Calculated properties

RuZrNbN$_{2}$ (space group R3m), -3% uniaxial strain along [0001], other dimensions held / optB86b-vdW / near-Fermi-level density of states (DOS, window half-width ≈ 0.2 eV) 0.594 states/eV per atom
Sr2Pd3ZnGe4 (space group P-4m2), +0.5% uniaxial strain along [001] / r2SCAN+SOC / near-Fermi-level density of states (DOS, window half-width ≈ 0.2 eV) 0.426 states/eV per atom / energy relative to the unstrained structure 0.169 meV/atom / axial stress under uniaxial loading (tensile positive) 0.345 GPa
ScAl$_{2}$BP$_{4}$ (space group Imm2), on the lattice of GaAl2BP4 / N12 / near-Fermi-level density of states (DOS, window half-width ≈ 0.2 eV) 0.294 states/eV per atom
SnCdTeSe (space group P4/mmm) / HSE06 / near-Fermi-level density of states (DOS, window half-width ≈ 0.2 eV) 0.131 states/eV per atom
Fe3Co3Ni2 (space group P4mm) / PBEsol / near-Fermi-level density of states (DOS, window half-width ≈ 0.2 eV) 0.824 states/eV per atom / spin polarization near the Fermi level -58.80 % / highest spin magnetic moment among all atomic sites 2.692 Bohr magnetons / magnetocrystalline anisotropy energy (positive for an easy axis) -0.008 meV/atom / K$_{u}$ -0.115 MJ/m³ / M$_{orb}$ for the most magnetic atomic species 0.055 Bohr magnetons
CuO2 (space group R-3m) / r2SCAN+D3(BJ) / near-Fermi-level density of states (DOS, window half-width ≈ 0.2 eV) 0.892 states/eV per atom / average Fermi velocity 2.260 10⁵ m/s / relative total energy (Cmcm phase taken as zero) -8.66 meV/atom
Sc4ZrFe5 (space group P4/mmm) / AM05 / near-Fermi-level density of states (DOS, window half-width ≈ 0.2 eV) 1.577 states/eV per atom / spin polarization near the Fermi level -62.35 % / highest spin magnetic moment among all atomic sites 2.106 Bohr magnetons
Sc$_{4}$ZrCd$_{5}$ (space group P4/mmm), on the lattice of Sc4ZrZn5 / HSE12s / near-Fermi-level density of states (DOS, window half-width ≈ 0.2 eV) 0.593 states/eV per atom
Y$_{2}$Pt$_{5}$Si$_{2}$ (space group P4/mmm) / WC (remark: doubtful) / near-Fermi-level density of states (DOS, window half-width ≈ 0.2 eV) 0.372 states/eV per atom
Y$_{4}$CoCuS$_{2}$ (space group Amm2), +3% biaxial strain in the (001) plane / LDA / near-Fermi-level density of states (DOS, window half-width ≈ 0.2 eV) 0.645 states/eV per atom
Ca3ScAu4 (space group P4/mmm), -1.5% biaxial strain in the (001) plane / r2SCAN / near-Fermi-level density of states (DOS, window half-width ≈ 0.2 eV) 0.672 states/eV per atom / mean in-plane stress (negative in compression) -1.473 GPa
TbMnSb$_{2}$ (space group P4/nmm), +2.4% biaxial strain in the (001) plane, other dimensions held / r2SCAN / near-Fermi-level density of states (DOS, window half-width ≈ 0.2 eV) 1.019 states/eV per atom / spin polarization near the Fermi level -45.19 % / highest spin magnetic moment among all atomic sites 5.923 Bohr magnetons / mean in-plane stress (negative in compression) 3.141 GPa
TaIr$_{2}$ (space group Fd$\bar{3}$m) / PBEsol+SOC / near-Fermi-level density of states (DOS, window half-width ≈ 0.2 eV) 0.995 states/eV per atom
LaTlInAsSe$_{4}$ (space group P2/m) / PBEsol / near-Fermi-level density of states (DOS, window half-width ≈ 0.2 eV) 0.102 states/eV per atom
In$_{4}$NPBi$_{2}$ (space group P3m1), at 2 GPa / HSE06 (remark: doubtful) / near-Fermi-level density of states (DOS, window half-width ≈ 0.2 eV) 0.364 states/eV per atom
Pt$_{3}$PdCo$_{4}$ (space group P4mm), spins ferromagnetic / r2SCAN / near-Fermi-level density of states (DOS, window half-width ≈ 0.2 eV) 0.772 states/eV per atom / spin polarization near the Fermi level -64.68 % / highest spin magnetic moment among all atomic sites 2.226 Bohr magnetons
Au$_{2}$CuTiTe$_{4}$ (space group I$\bar{4}$2m) / optB88-vdW / near-Fermi-level density of states (DOS, window half-width ≈ 0.2 eV) 0.704 states/eV per atom
Sr$_{2}$Ti$_{2}$P$_{2}$OF$_{2}$ (space group I4/mmm) / r2SCAN / near-Fermi-level density of states (DOS, window half-width ≈ 0.2 eV) 0.377 states/eV per atom
CrAu$_{3}$ (space group Pm$\bar{3}$m), +2% biaxial strain in the (001) plane / r2SCAN / near-Fermi-level density of states (DOS, window half-width ≈ 0.2 eV) 0.333 states/eV per atom / average Fermi velocity 6.742 10⁵ m/s / spin polarization near the Fermi level -13.98 % / highest spin magnetic moment among all atomic sites 4.072 Bohr magnetons / M$_{orb}$ for the most magnetic atomic species -0.025 Bohr magnetons / mean in-plane stress (negative in compression) 1.761 GPa
Pd$_{2}$AgCu$_{2}$In (space group P$\bar{6}$m2), on the lattice of Ni2AgCu2In / r2SCAN / near-Fermi-level density of states (DOS, window half-width ≈ 0.2 eV) 0.307 states/eV per atom
Cu$_{3}$AlTe$_{4}$ (space group I$\bar{4}$2m) / BEEF-vdW / near-Fermi-level density of states (DOS, window half-width ≈ 0.2 eV) 0.625 states/eV per atom
Al3AsSb2 (space group Cm), on the lattice of Ga3AsSb2 / r2SCAN / near-Fermi-level density of states (DOS, window half-width ≈ 0.2 eV) 0.356 states/eV per atom
Ba$_{3}$Zn$_{2}$Sn$_{4}$ (space group C2/m), +2% biaxial strain in the (001) plane / HSE06 / near-Fermi-level density of states (DOS, window half-width ≈ 0.2 eV) 0.165 states/eV per atom / energy relative to the unstrained structure 6.786 meV/atom / mean in-plane stress (negative in compression) 1.619 GPa
LaZn$_{2}$GeSb (space group P4/nmm) / OFR2 / near-Fermi-level density of states (DOS, window half-width ≈ 0.2 eV) 0.388 states/eV per atom